| crystal | symmetry | system | theory | remark | result |
|---|---|---|---|---|---|
| NaLiHg2Te2 | P-3m1, trigonal | - | revTPSS | - | calculated energy gap 0.00 eV |
| W2MoC2Si | Amm2, orthorhombic | - | PET-MAD-S 1.6 (machine-learned potential) | - | lowest zone-center optical phonon frequency (negative if imaginary) 91.25 cm-1 |
| Ba2Bi2O5 | P21/c, monoclinic | - | SCAN | - | calculated energy gap 2.29 eV |
| SnBe4SSe4 | Imm2 | - | PBE+SOC | doubtful: the gap is so narrow that the bands may be crossed or inverted | calculated energy gap 0.14 eV |
| LiNbO3 | C2/m | - | DFT (PBEsol) | doubtful | average electron effective mass 1.37 m0 |
| BiSbSeTe2 | R3m, rhombohedral | under 6 GPa | PBE+D3 | without LO-TO splitting | maximum zone-center phonon frequency (no LO-TO splitting) 184 cm-1 |
| Ru2IrNi2Al5 | P4mm, tetragonal | (001) biaxial strain, ε = +1.5% | MACE-MPA-0 (machine-learned potential) | - | strain-induced change in total energy 6.186 meV/atom; ⟨σ∥⟩ (tension positive) 4.989 GPa |
| IrO2 | P42/mnm, tetragonal | - | DFT (r2SCAN) | - | lowest zone-center optical phonon frequency (negative if imaginary) 179.6 cm-1 |